r²SCAN+U run on ordered SrW₀.₅Mo₀.₅O₃ (No. 14) finished: mean Bader charge on strontium atoms = 1.63 e, mean Bader charge on tungsten atoms = 2.82 e, mean Bader charge on molybdenum atoms = 2.00 e, mean Bader charge on oxygen atoms = -1.35 e
r²SCAN run on Al1 Mn2 Zr3 (No. 123) finished: Im ε_inter at ħω = 0.5 eV = 62, Im ε_inter at ħω = 0.75 eV = 47, Im ε_inter at ħω = 1 eV = 41, Im ε_inter at ħω = 1.25 eV = 35, Im ε_inter at ħω = 1.5 eV = 41, Im ε_inter at ħω = 2 eV = 24
r²SCAN run on Y3CuAu2 (P-3m1) finished: V/N = 22.4 Å³/atom
r²SCAN+rVV10 run on As1 P1 (No. 164) finished: V/N = 23.5 Å³/atom
r²SCAN+rVV10 run on Bi2 Ra1 Th1 (No. 166) finished: electron mass m* in the basal (ab) plane = 0.27 m_e, c-axis electron effective mass = 0.25 m_e
r²SCAN run on P4 Pd4 Y3 (No. 71) finished: dNN(Pd–P) = 2.44 angstrom, dNN(Y–P) = 2.88 angstrom
r²SCAN+rVV10 run on Na3Cr2SbTe6 (C2/m) finished: hull distance = 26 meV atom⁻¹, cohesive energy (E_coh) = 3.05 eV/atom, ρ = 5.31 g/cm³, formation enthalpy with spin-orbit coupling = -0.645 eV/atom
r²SCAN run on Gd1 Tl1 (No. 123) finished: mean Bader charge on gadolinium atoms = 1.20 e, mean Bader charge on thallium atoms = -1.20 e
r²SCAN run on Lu2TlC (P63/mmc) finished: real part of the dielectric constant at a wavelength of 633 nm = -1.1, imaginary part of the dielectric constant at a wavelength of 633 nm = 12
r²SCAN run on Cu6 La4 Mg1 S10 (No. 2) finished: ratio of bulk modulus to shear modulus = 2.04, vl = 5.01 km s⁻¹, transverse elastic wave velocity vt = 2.72 km s⁻¹, mean sound speed = 3.04 km s⁻¹, Debye temperature (ΘD) = 337 K, amorphous limit of the lattice thermal conductivity = 0.81 W/m-K
r²SCAN+rVV10 run on 4Hc-tantalum(IV) selenide finished: magnetisation μ0M = 0.14 T, degree of spin polarisation at the Fermi energy = -37 %
r²SCAN run on ordered BaGa₀.₅Al₃.₅ (No. 115) finished: average interband ε₂ between 800 and 2500 nm = 24
r²SCAN+U+rVV10 run on RbMnVCl6 (C2) finished: effective mass of electrons = 10.00 m_e
r²SCAN run on Ga6 La2 Mg1 (No. 164) finished: perceptual lightness L* = 84, redness (a*) = -1, b* = 1, chroma C* = 1
r²SCAN+rVV10 run on NaInTeS (Cc) finished: electron eff. mass (2° off the (100) normal) = 0.28 m_e, effective mass of electrons in the plane perpendicular to that direction = 0.25 m_e
r²SCAN run on Au1 S5 Sc7 (No. 63) finished: maximum ρλ over the transport axes = 35.8 ×10⁻¹⁶ Ω m²
r²SCAN+rVV10 run on ordered TiSe₁.₅S₀.₅ (No. 6) finished: elastic stiffness C11 = 125 GPa, elastic stiffness C12 = 27.7 GPa, elastic stiffness C13 = 11.6 GPa, elastic stiffness C22 = 124 GPa, elastic stiffness C23 = 12.0 GPa, elastic stiffness C33 = 39.0 GPa
r²SCAN run on Pd5 Sn7 (No. 5) finished: ΔEf = -0.38 eV/atom
r²SCAN run on Al1 Hf1 Sc14 (No. 38) finished: Hf atomic magnetic moment μ(Hf) = 0.06 μB
r²SCAN run on Ti12RhAl3 (P4/mmm) finished: ΔEf = -0.27 eV/atom
r²SCAN shifted to the HSE06 gap run on FePSe (P21/c) finished: n at 589 nm along the indicatrix axis 43° from the crystallographic c axis = 4.45, refractive index n at 20° from [100] (λ = 589 nm) = 4.59, refractive index along the b axis at 589 nm = 5.05
r²SCAN run on Cr1 Ga1 Se8 Ti3 (No. 160) finished: dNN(Ga–Se) = 2.40 angstrom, dNN(Ti–Se) = 2.48 angstrom, dNN(Cr–Se) = 2.54 angstrom
r²SCAN run on Cs2 O12 Pa1 W3 (No. 166) finished: average atomic basin volume of cesium from Bader analysis = 37.7 Å^3, average atomic basin volume of protactinium from Bader analysis = 15.9 Å^3, average atomic basin volume of tungsten from Bader analysis = 8.8 Å^3, average atomic basin volume of oxygen from Bader analysis = 14.9 Å^3
r²SCAN+rVV10 run on La4 S2 Sb1 Sn1 (No. 10) finished: volume-normalized absorption cross section of a small nanosphere in water (400–700 nm) = 16 μm²/μm³, volume-normalized absorption cross section of a small nanosphere in water (700–1350 nm) = 8.3 μm²/μm³